{"compound": "tetragonal CCoLa", "space_group": "P42/mmc, #131", "method": "r²SCAN+rVV10", "electronic DOS in a window of about ±0.4 eV centered on the Fermi energy [states/eV per atom]": 0.655}
{"compound": "trigonal Au2NiSc3", "space_group": "P-3m1, #164", "method": "hybrid DFT (HSE06)", "electronic DOS in a window of about ±0.4 eV centered on the Fermi energy [states/eV per atom]": 0.537}
{"compound": "triclinic Ca9In4N", "space_group": "P-1, #2", "system": "neutral indium vacancy (V_In), supercell of 28 atoms", "method": "DFT (r2SCAN)", "electronic DOS in a window of about ±0.4 eV centered on the Fermi energy [states/eV per atom]": 0.643}
{"compound": "triclinic HfN3Ti2", "space_group": "P-1, #2", "system": "neutral hydrogen interstitial (H_i), supercell of 24 atoms", "method": "r²SCAN+SOC", "electronic DOS in a window of about ±0.4 eV centered on the Fermi energy [states/eV per atom]": 0.384}
{"compound": "monoclinic HfScTe4", "space_group": "P2/m, #10", "system": "zirconium on the hafnium site (Zr_Hf), 1-in-4 replacement", "method": "optB88-vdW", "electronic DOS in a window of about ±0.4 eV centered on the Fermi energy [states/eV per atom]": 0.409}
{"compound": "TiMoNi2Al4", "space_group": "Pmm2", "system": "neutral Al vacancy (next to 6 Al, 2 Mo, 2 Ni and 2 Ti), 32-atom cell", "method": "BLYP", "electronic DOS in a window of about ±0.4 eV centered on the Fermi energy [states/eV per atom]": 0.687}
{"compound": "monoclinic Ag4Al7", "space_group": "C2/m, #12", "method": "DFT-LDA", "electronic DOS in a window of about ±0.4 eV centered on the Fermi energy [states/eV per atom]": 0.316}
{"compound": "cubic CmO", "space_group": "Fm-3m, #225", "method": "LDA+U+SOC", "remark": "not the ground state; doubtful", "electronic DOS in a window of about ±0.4 eV centered on the Fermi energy [states/eV per atom]": 0.446}
{"compound": "TiSn2PtSe8", "space_group": "P2/m", "system": "neutral Se-on-Sn antisite (site 2 of 2), 24-atom cell", "method": "DFT-LDA", "electronic DOS in a window of about ±0.4 eV centered on the Fermi energy [states/eV per atom]": 0.249}
{"compound": "In9GaPb2", "space_group": "Pmmm", "method": "DFT (r2SCAN)", "remark": "doubtful: the k-mesh, or the interpolation on it, may be too coarse", "electronic DOS in a window of about ±0.4 eV centered on the Fermi energy [states/eV per atom]": 0.382}
{"compound": "tetragonal dititanium carbide", "space_group": "I41/amd, #141", "system": "gallium on the titanium site (Ga_Ti), 1-in-16 replacement", "method": "DFT (PBEsol)", "electronic DOS in a window of about ±0.4 eV centered on the Fermi energy [states/eV per atom]": 0.572}
{"compound": "monoclinic Mo2V9", "space_group": "C2/m, #12", "system": "zirconium on the vanadium site (Zr_V) (site 3 of 5), x_Zr = 3.7%", "method": "hybrid DFT (HSE06)", "electronic DOS in a window of about ±0.4 eV centered on the Fermi energy [states/eV per atom]": 0.917}
{"compound": "hexagonal barium silicide", "space_group": "P6/mmm, #191", "system": "cesium on the barium site (Cs_Ba), x_Cs = 12.5%", "method": "hybrid DFT (HSE06)", "electronic DOS in a window of about ±0.4 eV centered on the Fermi energy [states/eV per atom]": 0.420}
{"compound": "ZrTaCo4", "space_group": "F-43m", "system": "Ti substituting for Zr, 1 in 4", "method": "GAM", "electronic DOS in a window of about ±0.4 eV centered on the Fermi energy [states/eV per atom]": 1.533, "spin polarisation of the electronic states near the Fermi level [%]": -28.81, "net spin magnetization integrated over the cell [μ_B]": 16.92, "largest local spin magnetic moment μ_spin [μ_B]": 1.466}
{"compound": "hexagonal Cu2SnZr", "space_group": "P63/mmc, #194", "system": "neutral hydrogen interstitial (H_i), supercell of 32 atoms", "method": "HISS", "electronic DOS in a window of about ±0.4 eV centered on the Fermi energy [states/eV per atom]": 0.238}
{"compound": "D03 Fe3Ga", "system": "tin on the gallium site (Sn_Ga), x_Sn = 25%", "method": "rev-vdW-DF2+SOC", "electronic DOS in a window of about ±0.4 eV centered on the Fermi energy [states/eV per atom]": 0.995, "net spin magnetization integrated over the cell [μ_B]": 24.83, "largest local spin magnetic moment μ_spin [μ_B]": 2.482, "largest single-atom μ_orb (magnitude) [μ_B]": 0.085}
{"compound": "tetragonal Al5PdZr", "space_group": "P4/mmm, #123", "system": "nickel on the aluminum site (Ni_Al) (11-fold site), 1-in-20 replacement", "method": "DFT (PBEsol)", "electronic DOS in a window of about ±0.4 eV centered on the Fermi energy [states/eV per atom]": 0.326}
{"compound": "tetragonal Pd12Sn3W", "space_group": "P4/mmm, #123", "system": "platinum on the palladium site (Pt_Pd) (site 3 of 5), x_Pt = 8.33%", "method": "hybrid DFT (HSE06)", "electronic DOS in a window of about ±0.4 eV centered on the Fermi energy [states/eV per atom]": 0.383}
{"compound": "rhombohedral AuGa2Sc4Zn", "space_group": "R-3m, #166", "system": "neutral scandium antisite on the gold site (Sc_Au), supercell of 32 atoms", "method": "DFT (r2SCAN)", "electronic DOS in a window of about ±0.4 eV centered on the Fermi energy [states/eV per atom]": 0.793}
{"compound": "hexagonal PdScSn", "space_group": "P-62c, #190", "system": "neutral tin vacancy (V_Sn), supercell of 36 atoms", "method": "AM05", "electronic DOS in a window of about ±0.4 eV centered on the Fermi energy [states/eV per atom]": 0.511}
{"compound": "monoclinic MoN2WZr", "space_group": "Cc, #9", "system": "neutral zirconium vacancy (V_Zr), supercell of 30 atoms", "method": "DFT (r2SCAN)", "electronic DOS in a window of about ±0.4 eV centered on the Fermi energy [states/eV per atom]": 0.392}
{"compound": "PtNiCu2Al6", "space_group": "P3m1", "method": "r²SCAN+rVV10+SOC", "remark": "doubtful", "electronic DOS in a window of about ±0.4 eV centered on the Fermi energy [states/eV per atom]": 0.186}
{"compound": "triclinic AlGaNi8V2", "space_group": "P-1, #2", "method": "DFT (PBEsol)", "remark": "doubtful: it relaxed to a cell whose proportions differ from the given one's by over 8%", "electronic DOS in a window of about ±0.4 eV centered on the Fermi energy [states/eV per atom]": 0.851, "polycrystalline shear modulus in the Voigt-Reuss-Hill approximation [GPa]": 83.39, "Young's modulus E in the Hill approximation [GPa]": 221.3, "maximum zone-centre phonon frequency ω_max of the modelled cell [1/cm]": 397.1, "alloy formation enthalpy from the C2/m parent compounds VNi4Al and VNi4Ga [meV atom⁻¹]": -2.617, "ν (Hill average)": 0.327}
{"compound": "rock-salt columbium carbide", "system": "aluminum on the niobium site (Al_Nb), 1-in-27 replacement", "method": "r²SCAN+rVV10", "electronic DOS in a window of about ±0.4 eV centered on the Fermi energy [states/eV per atom]": 0.342}